First-principles data

CaMgSbI, sheet, two layers, parallel, I over Ca
functional: LDA
computed band gap: 1.6 eV

RuBC in Pmm2, 1 + 1 superlattice
functional: PBEsol+DMFT
computed band gap: 0.0 eV

Ti3Sb in Cmcm, no. 63
functional: GGA-PBEsol
computed band gap: 0.0 eV
experiment: Ti3Sb (A15, Pm-3n): band gap 0 eV (a metal, no gap)

Ca2ZrSiO6 in P4/mmm, 2 + 2 superlattice
functional: SOGGA11-X
computed band gap: 7.5 eV

CrMoP2 in P-6m2, no. 187, superlattice with a 2 + 2 repeat
functional: HSE
computed band gap: 0.0 eV

Ge2HfZrO6 in Pm, no. 6, superlattice with a 1 + 1 repeat
functional: ωB97X
computed band gap: 9.4 eV

SrLaLiSTe2 in Cmcm, no. 63
functional: OFR2
computed band gap: 1.3 eV

NiPtO4 in P-3m1, no. 164, superlattice with a 2 + 2 repeat
functional: HSE
computed band gap: 1.4 eV

ordered GeSe0.5Te0.5, two-dimensional (2D) nanosheet
functional: r2SCAN+rVV10
computed band gap: 0.8 eV

SrH2S2, two-dimensional (2D) nanosheet
functional: HSE12s
computed band gap: 4.9 eV

Ag2BiSb in Pmma, no. 51, superlattice with a 1 + 1 repeat
functional: BLYP
computed band gap: 0.0 eV

AgSbSe in Pnma, no. 62
functional: HSE
computed band gap: 0.6 eV